Simulation summary

Ru2Co3Cu5 (P-6m2), Fe substituting for Ru, 25% Fe; OFR2 (remark: doubtful); density of states N(E) averaged over approximately EF ± 0.4 eV 0.754 states/eV per atom; spin polarization P close to the Fermi level -21.78 %; total spin moment ms of the cell 9.122 μB; maximum atom-resolved spin moment 2.620 μB
platinum telluride (PtTe) (R-3m, no. 166), Al at the Pt position, sublattice concentration 1/14; DFT-LDA; density of states N(E) averaged over approximately EF ± 0.4 eV 0.483 states/eV per atom
cubic perovskite BaMoO₃ (Pm-3m, no. 221), Se at the Mo position, x_Se = 25%; HSE06 hybrid DFT (remark: doubtful: the average over energy may be far from the value at the Fermi level itself, and can even change the other way); density of states N(E) averaged over approximately EF ± 0.4 eV 0.156 states/eV per atom
cubic niobium stannide, As at the Nb position, sublattice concentration 1/24; MS-B86bl; density of states N(E) averaged over approximately EF ± 0.4 eV 0.922 states/eV per atom
A15 V₃Sb, Bi at the Sb position, sublattice concentration 1/8; GGA-PBEsol; density of states N(E) averaged over approximately EF ± 0.4 eV 0.830 states/eV per atom
potassium lanthanum tantalum oxide (KLaTa₂O₆) (Fm-3m, no. 225), Ca at the K position, sublattice concentration 1/4; r²SCAN+rVV10+SOC; density of states N(E) averaged over approximately EF ± 0.4 eV 0.289 states/eV per atom
LaY2In9 (P4/mmm); r2SCAN meta-GGA; density of states N(E) averaged over approximately EF ± 0.4 eV 0.421 states/eV per atom
intermetallic YPd₂Al (P6₃/mmc, no. 194), Si at the Al position, sublattice concentration 1/8; GGA-PBEsol; density of states N(E) averaged over approximately EF ± 0.4 eV 0.531 states/eV per atom
Sc2HfB6 (P6/mmm), neutral Sc vacancy, 27-atom cell; mBEEF; density of states N(E) averaged over approximately EF ± 0.4 eV 0.220 states/eV per atom
GdAgSi (P-62m); HSEsol; density of states N(E) averaged over approximately EF ± 0.4 eV 0.140 states/eV per atom; spin polarization P close to the Fermi level 4.77 %; maximum atom-resolved spin moment 7.085 μB
intermetallic Ti₆NiBi₂ (P31m, no. 157), neutral Ti vacancy (13-fold site), 27-atom supercell; HSE06 hybrid DFT; density of states N(E) averaged over approximately EF ± 0.4 eV 0.704 states/eV per atom
Sn₃Si₄C₃ (P1, no. 1), neutral O interstitial, 30-atom supercell; HSE06 hybrid DFT; density of states N(E) averaged over approximately EF ± 0.4 eV 0.125 states/eV per atom
Hf3Ti2Se9Te (P3m1), V substituting for Hf (site 1 of 3), 1 in 9; DFT-LDA; density of states N(E) averaged over approximately EF ± 0.4 eV 0.331 states/eV per atom; spin polarization P close to the Fermi level 20.46 %; total spin moment ms of the cell 1.278 μB; maximum atom-resolved spin moment 1.262 μB
intermetallic MgTiPd (P4/nmm, no. 129), neutral Ti vacancy, 54-atom supercell; GGA-PBEsol; density of states N(E) averaged over approximately EF ± 0.4 eV 0.657 states/eV per atom
zirconium tantalum molybdenum carbide (Zr₂TaMoC₄) (P1, no. 1); MS-B86bl; density of states N(E) averaged over approximately EF ± 0.4 eV 0.359 states/eV per atom
intermetallic Co₄FePtNi₁₂ (P-1, no. 2); HSE06 hybrid DFT; density of states N(E) averaged over approximately EF ± 0.4 eV 0.264 states/eV per atom; spin polarization P close to the Fermi level -20.76 %; maximum atom-resolved spin moment 3.341 μB
nickel monogermanide (NiGe) (P4/nmm, no. 129), Fe at the Ni position, sublattice concentration 1/16; r2SCAN meta-GGA; density of states N(E) averaged over approximately EF ± 0.4 eV 0.277 states/eV per atom
intermetallic Zr₆RhBi₂ (P-62m, no. 189), Pb at the Bi position, sublattice concentration 1/6; DFT-LDA; density of states N(E) averaged over approximately EF ± 0.4 eV 0.946 states/eV per atom
titanium iron rhodium boride (Ti₂FeRh₅B₂) (P4/mbm, no. 127); r²SCAN+rVV10; density of states N(E) averaged over approximately EF ± 0.4 eV 0.649 states/eV per atom; spin polarization P close to the Fermi level -5.94 %; maximum atom-resolved spin moment 3.391 μB
intermetallic Fe₇Pt₆Pd (P4/mmm, no. 123), Ru at the Fe position (site 1 of 4), x_Ru = 14.3%; GGA-PBEsol; density of states N(E) averaged over approximately EF ± 0.4 eV 0.891 states/eV per atom; spin polarization P close to the Fermi level -26.86 %; total spin moment ms of the cell 18.91 μB; maximum atom-resolved spin moment 2.934 μB
intermetallic MgRuNiAl (F-43m, no. 216), neutral Al-on-Ni antisite, 32-atom supercell; GGA-PBEsol; density of states N(E) averaged over approximately EF ± 0.4 eV 0.344 states/eV per atom
RuRh2Pt6 (C2/m); SCAN+rVV10; density of states N(E) averaged over approximately EF ± 0.4 eV 1.397 states/eV per atom
strontium gallium arsenide (Sr₃Ga₂As₄) (C2/m, no. 12), Cd at the Ga position, sublattice concentration 1/6; GGA-PBEsol; density of states N(E) averaged over approximately EF ± 0.4 eV 0.212 states/eV per atom
intermetallic NiAgCu₂Al₆ (Cm, no. 8), neutral Al vacancy (site 4 of 6), 30-atom supercell; optB88-vdW; density of states N(E) averaged over approximately EF ± 0.4 eV 0.228 states/eV per atom
intermetallic CrPt₂Ni (P4/mmm, no. 123), Co at the Cr position, sublattice concentration 1/8; GGA-PBEsol; density of states N(E) averaged over approximately EF ± 0.4 eV 1.282 states/eV per atom; spin polarization P close to the Fermi level 30.78 %; total spin moment ms of the cell 21.9 μB; maximum atom-resolved spin moment 2.586 μB
HfZr₃Sb₂As₂ (P3m1, no. 156); GGA-PBEsol; density of states N(E) averaged over approximately EF ± 0.4 eV 0.305 states/eV per atom
A15 Nb3Si (Pm-3n), Mn substituting for Si, 12.5% Mn; r2SCAN meta-GGA; density of states N(E) averaged over approximately EF ± 0.4 eV 0.910 states/eV per atom
Ba₄GeP (P4/mmm, no. 123), Cl at the P position, sublattice concentration 1/4; GGA-PBEsol; density of states N(E) averaged over approximately EF ± 0.4 eV 0.711 states/eV per atom
PtNi₂Te₃Se₃ (R3, no. 146); rev-vdW-DF2; density of states N(E) averaged over approximately EF ± 0.4 eV 0.481 states/eV per atom
intermetallic Co₃Ag₃Cu₂ (R3m, no. 160); r2SCAN meta-GGA; density of states N(E) averaged over approximately EF ± 0.4 eV 0.568 states/eV per atom; spin polarization P close to the Fermi level -53.98 %; maximum atom-resolved spin moment 2.045 μB
intermetallic SrCa₃Zn₈ (Cm, no. 8), neutral Zn vacancy (site 2 of 4), 36-atom supercell; r2SCAN meta-GGA; density of states N(E) averaged over approximately EF ± 0.4 eV 0.513 states/eV per atom
intermetallic Ru₂Cu₇Al₃ (P3m1, no. 156), neutral Cu vacancy (next to 4 Al, 7 Cu and 3 Ru), 36-atom supercell; r2SCAN meta-GGA; density of states N(E) averaged over approximately EF ± 0.4 eV 0.471 states/eV per atom